Computed values

With r²SCAN+rVV10, we obtain for Pm-3m TbMg(100) on Pbam PbZrO3(001) a minimum atom–atom distance between film and substrate of 2.20 angstrom and an interface dipole barrier of 0.27 eV.
With r²SCAN+rVV10 with HSE06 band edges, we obtain for a NbSi₂ (0001) contact to K₃Sb (101̄0) (remark: this method failed a lab check: a barrier's change between two metals on one substrate) a barrier height Φ_Bn of -0.09 eV and a barrier height Φ_Bp of 0.96 eV.
With r²SCAN with HSE06 band edges, we obtain for the C₄₉-TiSi₂/Si (111) interface, with Mo segregation (remark: this method failed its lab check) a barrier height Φ_Bn of 0.48 eV and a barrier height Φ_Bp of 0.64 eV.
Calculations on CuAl₂ (101) grown on hexagonal ZnS (101̄0) [4H polytype] with r²SCAN+rVV10 (remark: this method failed a lab check: work of separation) yield a work per unit area to separate the interface into two free surfaces of 1.04 J m⁻².
Calculations on SrPd₅ (101̄0) grown on PdTe (101̄0) with r²SCAN+rVV10 yield a work per unit area to separate the interface into two free surfaces of 2.13 J m⁻², a minimum atom–atom distance between film and substrate of 2.52 angstrom and a contact potential across the interface of 0.37 eV.
With DFT (r2SCAN), we obtain for the PtSi/Si (001) interface, with S segregation an interface energy of 0.64 J m⁻².
With r²SCAN+rVV10, we obtain for P63/m Si3N4(10-10) on P-6m2 WC(10-11) (remark: an idealized interface; this method failed its lab check) a clamped-ion inverse interface capacitance of -1.1 m²/F and a ΔEOT in the optical (ion-clamped) limit of -0.4 angstrom.
Calculations on W₃In on a-SiO₂ with r²SCAN with HSE06 band edges (remark: a learned potential made the glass; doubtful) yield a barrier height Φ_Bp of 5.129 eV.